First-principles data

Compound & System & Method & Remark & Result \\
\hline
SiO2/Si(001) interface (model 3) & Si dangling bond (backed by three Si, a model of the Pb1 centre) near the interface, 1.0 Å into the Si from interface 1, total charge 0, reaction: Si-H → bare Si + H in a nearby bond & RPBE + transition-state theory with a kT/h prefactor & one path at one site in one model; the same calculation in HSE06 missed its lab check & order of magnitude, log10(k/s⁻¹), of the forward rate with zero-point vibrational energy correction at 125 °C -16.1; order of magnitude, log10(k/s⁻¹), of the forward rate with zero-point vibrational energy correction at 400 °C -4.0; base-10 logarithm of the reverse rate constant (s⁻¹) including zero-point energy at 125 °C 7.3; base-10 logarithm of the reverse rate constant (s⁻¹) including zero-point energy at 400 °C 9.9 \\
undercoordinated C atom substituting for Si in the topmost layer and bonded only to three C near the boundary between SiO2 and the polar faces of 4H-SiC (model 4) & 0.9 Å into the 4H-SiC from interface 1, the Si face, (0001), of 4H-SiC against SiO2, total charge 0, reaction: C-H + H2O → C-OH + H2 & HISS + transition-state theory with a kT/h prefactor & one path at one site in one model; not checked against measurements & order of magnitude, log10(k/s⁻¹), of the forward rate with zero-point vibrational energy correction at 125 °C -50.1; order of magnitude, log10(k/s⁻¹), of the forward rate with zero-point vibrational energy correction at 400 °C -24.1 \\
ordinary Zn–O bond in the vicinity of the interface of amorphous HfO2 on amorphous InGaZn4O7 & 0.2 Å into the amorphous HfO2 from interface 1, total charge 0, reaction: among the atoms of Zn-O + HF, a step that breaks Zn-O, Zn-O, Hf-O, Hf-F, Hf-O, Hf-O, Hf-F, Hf-O and O-H and forms Ga-O, Hf-O, Hf-O, Hf-O, Hf-F, Hf-F and O-H & HISS + transition-state theory with a kT/h prefactor & one path at one site in one model; a more direct path may be much lower; not checked against measurements & order of magnitude, log10(k/s⁻¹), of the forward rate with zero-point vibrational energy correction at 125 °C -7.6; order of magnitude, log10(k/s⁻¹), of the forward rate with zero-point vibrational energy correction at 400 °C 1.0; base-10 logarithm of the reverse rate constant (s⁻¹) including zero-point energy at 125 °C -4.2; base-10 logarithm of the reverse rate constant (s⁻¹) including zero-point energy at 400 °C 3.0 \\
an N dangling bond (backed by two Si) near the interface of Si3N4 on the polar faces of GaN & 2.7 Å into the amorphous Si3N4 from interface 1, the Ga face, (0001), of GaN against Si3N4, total charge 0, reaction: N• + H2 → N-H + H & r2SCAN + transition-state theory with a kT/h prefactor & one path at one site in one model; the released atom ends up bonded, not free; not checked against measurements & order of magnitude, log10(k/s⁻¹), of the forward rate with zero-point vibrational energy correction at 125 °C 9.9; order of magnitude, log10(k/s⁻¹), of the forward rate with zero-point vibrational energy correction at 400 °C 11.4; base-10 logarithm of the reverse rate constant (s⁻¹) including zero-point energy at 125 °C -7.4; base-10 logarithm of the reverse rate constant (s⁻¹) including zero-point energy at 400 °C 1.1 \\
Si3≡Si• dangling bond near the HfO2/Si(001) interface & 0.7 Å into the Si from interface 2, the lower (001) face of Si against HfO2, total charge 0, reaction: Si• + H2O → Si-OH + H & HSE06 + transition-state theory with a kT/h prefactor & one path at one site in one model; the molecule starts bonded to another atom; the released atom ends up bonded, not free; an end point may not be fully relaxed; more than one step, with one saddle converged; not checked against measurements & order of magnitude, log10(k/s⁻¹), of the forward rate with zero-point vibrational energy correction at 125 °C 9.1; order of magnitude, log10(k/s⁻¹), of the forward rate with zero-point vibrational energy correction at 400 °C 10.9 \\
missing N atom near the interface of a SiO2 film on GaN(1-100) & 0.5 Å into the GaN from interface 1, total charge +2, reaction: H in the N vacancy → the vacancy + H on a nearby anion & HISS + transition-state theory with a kT/h prefactor & one path at one site in one model; not checked against measurements & order of magnitude, log10(k/s⁻¹), of the forward rate with zero-point vibrational energy correction at 125 °C -20.2; order of magnitude, log10(k/s⁻¹), of the forward rate with zero-point vibrational energy correction at 400 °C -6.4; base-10 logarithm of the reverse rate constant (s⁻¹) including zero-point energy at 125 °C -26.3; base-10 logarithm of the reverse rate constant (s⁻¹) including zero-point energy at 400 °C -10.1 \\
V_O near the a-SiO2/a-InGaZnO4 interface & 5.9 Å into the amorphous SiO2 from interface 2, total charge 0, reaction: Si-Si + HF → Si-F + H-Si & r2SCAN + transition-state theory with a kT/h prefactor & one path at one site in one model; may include a change elsewhere in the stack; the reactants have a lower arrangement; not checked against measurements & order of magnitude, log10(k/s⁻¹), of the forward rate with zero-point vibrational energy correction at 125 °C -4.9; order of magnitude, log10(k/s⁻¹), of the forward rate with zero-point vibrational energy correction at 400 °C 2.6 \\
oxygen atom at a regular site near the amorphous Al2O3/amorphous InGaZn4O7 interface & 0.4 Å into the amorphous Al2O3 from interface 2, total charge +1, reaction: O-H → H on another O, sought towards the channel's middle & HSE06 + transition-state theory with a kT/h prefactor & one path at one site in one model; not checked against measurements & order of magnitude, log10(k/s⁻¹), of the forward rate with zero-point vibrational energy correction at 125 °C 10.5; order of magnitude, log10(k/s⁻¹), of the forward rate with zero-point vibrational energy correction at 400 °C 11.7; base-10 logarithm of the reverse rate constant (s⁻¹) including zero-point energy at 125 °C 7.0; base-10 logarithm of the reverse rate constant (s⁻¹) including zero-point energy at 400 °C 9.7 \\
oxygen atom at a regular site near the amorphous Al2O3/amorphous InGaZnO4 interface & 6.6 Å into the amorphous InGaZnO4 from interface 2, total charge +1, reaction: O-H → H on another O, sought towards the channel's middle & r2SCAN + transition-state theory with a kT/h prefactor & one path at one site in one model; may include a change elsewhere in the stack; not checked against measurements & order of magnitude, log10(k/s⁻¹), of the forward rate with zero-point vibrational energy correction at 125 °C -1.0; order of magnitude, log10(k/s⁻¹), of the forward rate with zero-point vibrational energy correction at 400 °C 4.9 \\
three-coordinated Si bonded to one Ge, one O and one Si near the interface of HfO2/SiO2 on Si0.5Ge0.5(001) biaxially strained to Si & 0.7 Å into the Si0.5Ge0.5 from interface 1, the upper (001) face of Si0.5Ge0.5 against SiO2, total charge 0, reaction: Si• + HF → Si-F + H & LC-ωPBE + transition-state theory with a kT/h prefactor & one path at one site in one model; the released atom ends up bonded, not free; an end point may not be fully relaxed; not checked against measurements & order of magnitude, log10(k/s⁻¹), of the forward rate with zero-point vibrational energy correction at 125 °C -4.3; order of magnitude, log10(k/s⁻¹), of the forward rate with zero-point vibrational energy correction at 400 °C 3.0; base-10 logarithm of the reverse rate constant (s⁻¹) including zero-point energy at 125 °C -14.3; base-10 logarithm of the reverse rate constant (s⁻¹) including zero-point energy at 400 °C -2.9 \\
Si3≡Si• dangling bond near the HfSiO4/Si(001) interface & 0.6 Å into the Si from interface 1, the upper (001) face of Si against HfSiO4, total charge 0, reaction: Si• + H2 → Si-H + H & HSE06 + transition-state theory with a kT/h prefactor & one path at one site in one model; the released atom ends up bonded, not free; this method missed its lab check & order of magnitude, log10(k/s⁻¹), of the forward rate with zero-point vibrational energy correction at 125 °C 1.2; order of magnitude, log10(k/s⁻¹), of the forward rate with zero-point vibrational energy correction at 400 °C 6.2 \\
regular O atom near the interface of amorphous Al2O3 on ZnO(11-20) & 0.8 Å into the amorphous Al2O3 from interface 2, total charge +1, reaction: O-H → H on another O, sought towards the channel's middle & HISS + transition-state theory with a kT/h prefactor & one path at one site in one model; not checked against measurements & order of magnitude, log10(k/s⁻¹), of the forward rate with zero-point vibrational energy correction at 125 °C -2.6; order of magnitude, log10(k/s⁻¹), of the forward rate with zero-point vibrational energy correction at 400 °C 4.0 \\
near-interface Ge dangling bond (back bonds: 2 Ge, 1 O) in GeO2 on Ge(001) & 0.9 Å into the Ge from interface 1, total charge 0, reaction: Ge-H → H in one of that atom's back bonds & HSE06 + transition-state theory with a kT/h prefactor & one path at one site in one model; the bonds that change differ from those named; not checked against measurements & order of magnitude, log10(k/s⁻¹), of the forward rate with zero-point vibrational energy correction at 125 °C -4.1; order of magnitude, log10(k/s⁻¹), of the forward rate with zero-point vibrational energy correction at 400 °C 3.1; base-10 logarithm of the reverse rate constant (s⁻¹) including zero-point energy at 125 °C 5.5; base-10 logarithm of the reverse rate constant (s⁻¹) including zero-point energy at 400 °C 8.7 \\
regular Si-O bond near the interface of SiO2 on Si0.75Ge0.25(001) strained to Si & 0.6 Å into the Si0.75Ge0.25 from interface 1, total charge 0, reaction: Si-O + H2 → Si-H + H-O & HSE06 + transition-state theory with a kT/h prefactor & one path at one site in one model; the reactants have a lower arrangement; not checked against measurements & order of magnitude, log10(k/s⁻¹), of the forward rate with zero-point vibrational energy correction at 125 °C -15.6; order of magnitude, log10(k/s⁻¹), of the forward rate with zero-point vibrational energy correction at 400 °C -3.7 \\
missing O atom near the interface of an Al2O3 film on Al0.25Ga0.75N(0001) & 0.8 Å into the amorphous Al2O3 from interface 1, the Ga face, (0001), of Al0.25Ga0.75N against Al2O3, total charge 0, reaction: the O vacancy + H2 → 2 H on its cations & r2SCAN+rVV10 + transition-state theory with a kT/h prefactor & one path at one site in one model; an end point may not be fully relaxed; more than one step, with one saddle converged; not checked against measurements & order of magnitude, log10(k/s⁻¹), of the forward rate with zero-point vibrational energy correction at 125 °C 7.0; order of magnitude, log10(k/s⁻¹), of the forward rate with zero-point vibrational energy correction at 400 °C 9.7 \\
twofold-coordinated N with a dangling bond (bonded to two Si) near the Si3N4/Si(001) interface & 1.6 Å into the amorphous Si3N4 from interface 1, total charge +1, reaction: among the atoms of N-H + H on an anion, a step that breaks Si-Si, N-H and N-H and forms Si-N, Si-H and N-H & r2SCAN + transition-state theory with a kT/h prefactor & one path at one site in one model; a more direct path may be much lower; more than one step, with one saddle converged; not checked against measurements & order of magnitude, log10(k/s⁻¹), of the forward rate with zero-point vibrational energy correction at 125 °C -29.3; order of magnitude, log10(k/s⁻¹), of the forward rate with zero-point vibrational energy correction at 400 °C -11.8; base-10 logarithm of the reverse rate constant (s⁻¹) including zero-point energy at 125 °C -37.7; base-10 logarithm of the reverse rate constant (s⁻¹) including zero-point energy at 400 °C -16.8 \\
Ga dangling bond with two As and one O back-bond near the Al2O3/cation-terminated In0.5Ga0.5As(001) interface & 0.5 Å into the In0.5Ga0.5As from interface 1, the upper cation-terminated (001) face of In0.5Ga0.5As against Al2O3, total charge 0, reaction: Ga-H → bare Ga + H in a nearby bond & r2SCAN + transition-state theory with a kT/h prefactor & one path at one site in one model; the bonds that change differ from those named; not checked against measurements & order of magnitude, log10(k/s⁻¹), of the forward rate with zero-point vibrational energy correction at 125 °C -7.5; order of magnitude, log10(k/s⁻¹), of the forward rate with zero-point vibrational energy correction at 400 °C 1.1 \\
V_O near the a-Al2O3/a-In3GaZn2O8 interface & 2.6 Å into the amorphous In3GaZn2O8 from interface 1, total charge +1, reaction: H in the O vacancy → the vacancy + H on a nearby anion & r2SCAN + transition-state theory with a kT/h prefactor & one path at one site in one model; an end point may not be fully relaxed; may include a change elsewhere in the stack; more than one step, with one saddle converged; not checked against measurements & order of magnitude, log10(k/s⁻¹), of the forward rate with zero-point vibrational energy correction at 125 °C -2.9; order of magnitude, log10(k/s⁻¹), of the forward rate with zero-point vibrational energy correction at 400 °C 3.8 \\
regular Si–Si pair bond in the near-interface region of Si4O5N2 on Si(001) & 1.0 Å into the Si from interface 1, total charge +1, reaction: among the atoms of Si-H-Si, a step that breaks Si-H and Si-H and forms Si-Si and O-H & HSE06 + transition-state theory with a kT/h prefactor & one path at one site in one model; a more direct path may be much lower; not checked against measurements & order of magnitude, log10(k/s⁻¹), of the forward rate with zero-point vibrational energy correction at 125 °C -11.3; order of magnitude, log10(k/s⁻¹), of the forward rate with zero-point vibrational energy correction at 400 °C -1.2 \\
ordinary Si–O bond in the vicinity of the interface of amorphous HfO2 on amorphous SiO2 & 1.3 Å into the amorphous SiO2 from interface 1, total charge 0, reaction: Si-O + H2O → Si-OH + H-O & RPBE + transition-state theory with a kT/h prefactor & one path at one site in one model; not checked against measurements & order of magnitude, log10(k/s⁻¹), of the forward rate with zero-point vibrational energy correction at 125 °C -32.7; order of magnitude, log10(k/s⁻¹), of the forward rate with zero-point vibrational energy correction at 400 °C -13.8; base-10 logarithm of the reverse rate constant (s⁻¹) including zero-point energy at 125 °C -1.3; base-10 logarithm of the reverse rate constant (s⁻¹) including zero-point energy at 400 °C 4.7 \\
V_O near the a-HfO2/a-In2O3 interface & 6.5 Å into the amorphous In2O3 from interface 2, total charge 0, reaction: the O vacancy + H2 → 2 H on its cations & HSE06 + transition-state theory with a kT/h prefactor & one path at one site in one model; not checked against measurements & order of magnitude, log10(k/s⁻¹), of the forward rate with zero-point vibrational energy correction at 125 °C 8.1; order of magnitude, log10(k/s⁻¹), of the forward rate with zero-point vibrational energy correction at 400 °C 10.3; base-10 logarithm of the reverse rate constant (s⁻¹) including zero-point energy at 125 °C 3.0; base-10 logarithm of the reverse rate constant (s⁻¹) including zero-point energy at 400 °C 7.3 \\
V_O near the a-Al2O3/a-InGa3Zn2O8 interface & 4.9 Å into the amorphous InGa3Zn2O8 from interface 1, total charge +1, reaction: H in the O vacancy → the vacancy + H on a nearby anion & HISS + transition-state theory with a kT/h prefactor & one path at one site in one model; not checked against measurements & order of magnitude, log10(k/s⁻¹), of the forward rate with zero-point vibrational energy correction at 125 °C 1.0; order of magnitude, log10(k/s⁻¹), of the forward rate with zero-point vibrational energy correction at 400 °C 6.1; base-10 logarithm of the reverse rate constant (s⁻¹) including zero-point energy at 125 °C 8.3; base-10 logarithm of the reverse rate constant (s⁻¹) including zero-point energy at 400 °C 10.4 \\
N dangling bond (backed by two Ga and one Al) near the interface of Si3N4 on the polar faces of Al0.25Ga0.75N & 0.8 Å into the Al0.25Ga0.75N from interface 2, the N face, (000-1), of Al0.25Ga0.75N against Si3N4, total charge 0, reaction: N• + H2 → N-H + H & RPBE + transition-state theory with a kT/h prefactor & one path at one site in one model; the released atom ends up bonded, not free; more than one step, with one saddle converged; not checked against measurements & order of magnitude, log10(k/s⁻¹), of the forward rate with zero-point vibrational energy correction at 125 °C 9.7; order of magnitude, log10(k/s⁻¹), of the forward rate with zero-point vibrational energy correction at 400 °C 11.2; base-10 logarithm of the reverse rate constant (s⁻¹) including zero-point energy at 125 °C 4.0; base-10 logarithm of the reverse rate constant (s⁻¹) including zero-point energy at 400 °C 7.9 \\
Si2N2O on Si(001) & Si dangling bond (backed by three Si, a centre of the Pb family) near the interface, 0.8 Å into the Si from interface 1, total charge 0, reaction: Si-H + H′2 → Si-H′ + HH′ & r2SCAN + transition-state theory with a kT/h prefactor & one path at one site in one model; the same calculation in HSE06 missed its lab check & order of magnitude, log10(k/s⁻¹), of the forward rate with zero-point vibrational energy correction at 125 °C -16.5; order of magnitude, log10(k/s⁻¹), of the forward rate with zero-point vibrational energy correction at 400 °C -4.2; base-10 logarithm of the reverse rate constant (s⁻¹) including zero-point energy at 125 °C -17.8; base-10 logarithm of the reverse rate constant (s⁻¹) including zero-point energy at 400 °C -5.0 \\
regular In-O bond near the amorphous Al2O3/bixbyite In2O3(001) interface & 0.6 Å into the bixbyite In2O3 from interface 2, total charge 0, reaction: In-O + H2 → In-H + H-O & HISS + transition-state theory with a kT/h prefactor & one path at one site in one model; not checked against measurements & order of magnitude, log10(k/s⁻¹), of the forward rate with zero-point vibrational energy correction at 125 °C -4.1; order of magnitude, log10(k/s⁻¹), of the forward rate with zero-point vibrational energy correction at 400 °C 3.1 \\
V_O near the a-HfO2/a-In3GaZn2O8 interface & 1.2 Å into the amorphous In3GaZn2O8 from interface 1, total charge 0, reaction: the O vacancy + H2 → 2 H on its cations & HSE06 + transition-state theory with a kT/h prefactor & one path at one site in one model; not checked against measurements & order of magnitude, log10(k/s⁻¹), of the forward rate with zero-point vibrational energy correction at 125 °C -0.2; order of magnitude, log10(k/s⁻¹), of the forward rate with zero-point vibrational energy correction at 400 °C 5.4; base-10 logarithm of the reverse rate constant (s⁻¹) including zero-point energy at 125 °C -6.5; base-10 logarithm of the reverse rate constant (s⁻¹) including zero-point energy at 400 °C 1.7 \\
V_O near the a-HfO2/a-InGaZnO4 interface & 2.0 Å into the amorphous InGaZnO4 from interface 2, total charge +1, reaction: H in the O vacancy → the vacancy + H on a nearby anion & r2SCAN + transition-state theory with a kT/h prefactor & one path at one site in one model; the reactants have a lower arrangement; not checked against measurements & order of magnitude, log10(k/s⁻¹), of the forward rate with zero-point vibrational energy correction at 125 °C -0.9; order of magnitude, log10(k/s⁻¹), of the forward rate with zero-point vibrational energy correction at 400 °C 5.0 \\
an O vacancy near the interface of amorphous HfO2 on amorphous InGa3Zn2O8 & 0.7 Å into the amorphous InGa3Zn2O8 from interface 1, total charge 0, reaction: the O vacancy + H2 → 2 H on its cations & r2SCAN+rVV10 + transition-state theory with a kT/h prefactor & one path at one site in one model; an end point may not be fully relaxed; more than one step, with one saddle converged; not checked against measurements & order of magnitude, log10(k/s⁻¹), of the forward rate with zero-point vibrational energy correction at 125 °C -4.0; order of magnitude, log10(k/s⁻¹), of the forward rate with zero-point vibrational energy correction at 400 °C 3.1 \\
V_O near the a-Al2O3/a-SiO2 interface & 6.1 Å into the amorphous SiO2 from interface 1, total charge 0, reaction: among the atoms of Si-Si + H2, a step that breaks H-H and forms Si-H and Si-H & r2SCAN + transition-state theory with a kT/h prefactor & one path at one site in one model; a more direct path may be much lower; may include a change elsewhere in the stack; not checked against measurements & order of magnitude, log10(k/s⁻¹), of the forward rate with zero-point vibrational energy correction at 125 °C -0.5; order of magnitude, log10(k/s⁻¹), of the forward rate with zero-point vibrational energy correction at 400 °C 5.2; base-10 logarithm of the reverse rate constant (s⁻¹) including zero-point energy at 125 °C -36.0; base-10 logarithm of the reverse rate constant (s⁻¹) including zero-point energy at 400 °C -15.8 \\
Ga dangling bond with two As and one O back-bond near the Al2O3/Ga-terminated GaAs(001) interface & 0.5 Å into the GaAs from interface 2, the lower cation-terminated (001) face of GaAs against Al2O3, total charge 0, reaction: Ga-H → bare Ga + H on a nearby anion & HSE06 + transition-state theory with a kT/h prefactor & one path at one site in one model; not checked against measurements & order of magnitude, log10(k/s⁻¹), of the forward rate with zero-point vibrational energy correction at 125 °C -5.2; order of magnitude, log10(k/s⁻¹), of the forward rate with zero-point vibrational energy correction at 400 °C 2.4 \\
a Si dangling bond (backed by two Si and one Ge) near the interface of HfO2/SiO2 on Si0.75Ge0.25(001) strained to Si & 0.4 Å into the Si0.75Ge0.25 from interface 1, the upper (001) face of Si0.75Ge0.25 against SiO2, total charge 0, reaction: Si• + H2 → Si-H + H & RPBE + transition-state theory with a kT/h prefactor & one path at one site in one model; the released atom ends up bonded, not free; a higher saddle may be missing; the same calculation in HSE06 missed its lab check & order of magnitude, log10(k/s⁻¹), of the forward rate with zero-point vibrational energy correction at 125 °C -2.9; order of magnitude, log10(k/s⁻¹), of the forward rate with zero-point vibrational energy correction at 400 °C 3.8 \\
O vacancy near the interface of SiO2 deposited on the polar faces of Al0.25Ga0.75N & 1.0 Å into the amorphous SiO2 from interface 1, the metal face, (0001), of Al0.25Ga0.75N against SiO2, total charge +1, reaction: H in the O vacancy → the vacancy + H on a nearby anion & r2SCAN + transition-state theory with a kT/h prefactor & one path at one site in one model; not checked against measurements & order of magnitude, log10(k/s⁻¹), of the forward rate with zero-point vibrational energy correction at 125 °C -10.5; order of magnitude, log10(k/s⁻¹), of the forward rate with zero-point vibrational energy correction at 400 °C -0.7 \\